Calculated properties

r2SCANh run on Li₁₂Hf₅TiN₁₂ (P1, no. 1) finished: net magnetic moment = 0.00 μB/atom